According to PBEsol on r2SCAN+rVV10 geometries, (001)-oriented polar orthorhombic Hf₀.₅Zr₀.₅O₂ (space group Pca2_1) between short-circuited (110)-oriented tungsten electrodes (8 cation monolayers, ordered alloy, bcc W epitaxially strained to the film, abrupt interfaces, single domain, cubic fluorite reference for P, modified top interface (outermost cations all Al, 1/2 O vacancies per outermost cation), P directed from the top electrode into the film) (remark: the same calculation in HSE06 missed its lab check) has an electron injection barrier at the electrode from which the polarization points away of 2.11 eV, an electron injection barrier at the electrode to which the polarization points of 1.70 eV, a p-type SBH (polarization away from the interface) of 1.96 eV and a Φ_p (P pointing toward the interface) of 2.37 eV.

At the PBEsol + defect scattering theory level, substitutional Ar (Ar_Mo) in the off-centre configuration in MoSi₂ (molybdenum disilicide) in No. 139 (remark: not checked against measurements; only the initial slope, as a whole at.% may add far less; may not be converged with the cell's size) shows a direction-averaged residual resistivity per atomic percent in the dilute limit of 163 μΩ cm per at.%.

According to r2SCAN+rVV10, V on Co(0001) in pseudomorphic registry (3 monolayers) has a vacuum level relative to the Fermi level of 5.68 eV, a min. distance, first deposited layer to substrate cobalt atoms of 2.60 Å, an average Bader charge of the first-layer atoms of 0.23 e, an abs(m_s) per atom in the topmost layer, Hirshfeld partitioning of 0.01 μ_B and a surface d-band center vs. E_F, top layer of 0.73 eV.

At the rev-vdW-DF2//r2SCAN+rVV10 level, the reaction O-H* + MoO2Cl2 → O-MoO2Cl* + HCl at a full inhibitor layer of HCOOH (bound by HCOOH + OH* → CHO2* + H2O; 4.5 per nm²) on amorphous Al2O3 with 7.2 OH per nm² (1.11 nm² cell) (remark: not checked against measurements; one patch of a glass that a learned potential made; the slab has a lower form) shows a ΔE, separated reactants → adsorbed products of 0.75 eV and a reaction energy including product desorption, relative to the separated reactants of 0.58 eV.

According to PBEsol on r2SCAN geometries, the (111) intrinsic stacking fault in InAs (indium arsenide) in No. 216 (biaxially stretched by 2% in the plane) has an electron potential energy discontinuity at the fault, positive if higher on the cation-face side of 0.035 eV.

At the PBE0-D3(BJ)//ωB97X-D3(BJ) level, the gas-phase dissociative ionization e⁻ + AlH(CF3) → AlH + CF3⁺ + 2 e⁻ (remark: not checked against measurements) shows a thermochemical threshold E_th(0 K) of 10.97 eV.

At the optB88-vdW//rev-vdW-DF2 level, the Langmuir–Hinshelwood step N₂H₄* + F* → NH₂NH* + HF* on the (111) surface of Ir precovered with 7.8 F per nm² (cell cross-section 1.03 nm^2) (remark: the same calculation in rev-vdW-DF2 missed its lab check on clean surfaces' barriers; a lower minimum lies just before the saddle) shows a reaction barrier referenced to the separately adsorbed reactants of 0.56 eV.

At the DFT-r2SCAN level, the CTB on (111) in BN (boron nitride) in No. 216 (periodic rotation twins 36 Å apart, stretched equally by 2% along both in-plane directions) (remark: not checked against measurements; a shift away from the gap comes only from the repetition) shows a calculated bandgap narrowing of -0.061 eV, a ΔE_VBM (E_VBM minus that of the perfect crystal) of -0.006 eV and a conduction band minimum relative to that of the pristine bulk of 0.055 eV.

At the r2SCAN+rVV10 level, Co-doped, O-deficient tetragonal ZrO₂ (P42/nmc) with Co on 6.25% of cation sites and compensating vacancies on 3.12% of O sites (fully relaxed, single Zr₃₀Co₂O₆₂ SQS) (remark: not checked against measurements) shows a short lattice constant of the pseudocubic cell of 5.077 Å, a middle pseudocubic lattice parameter of 5.082 Å and a longest pseudocubic lattice constant of 5.165 Å.

At the ωB97M-V//ωB97X-D3(BJ) level, the dissociation of an isolated MoHF₄ molecule into MoF₄ and H⁻ upon capture of a free electron (remark: not checked against measurements) shows a thermochemical threshold E_th(0 K) of 0.97 eV.

According to r2SCAN+rVV10, gadolinium- and fluorine-doped tetragonal HfO₂ (space group P42/nmc) with Gd on 6.25% of the cation sites and F on 3.12% of the anion sites (fully relaxed, single Hf₃₀Gd₂O₆₂F₂ SQS) (remark: not checked against measurements; the tetragonal cell is distorted, and is tetragonal only on average) has a K_VRH of 196 GPa and a shear modulus (Voigt–Reuss–Hill average) of 66 GPa.

At the DFT-r2SCAN level, Al_Au antisite paired with an Au interstitial in AuAl in No. 11 (most stable configuration found, cell angle β = 92°) shows a point-defect relaxation volume from a 96-site supercell calculation of 22.1 Å^3, a Q_Bader(Al), antisite of 1.65 e and a Bader charge of the Au interstitial of -1.97 e.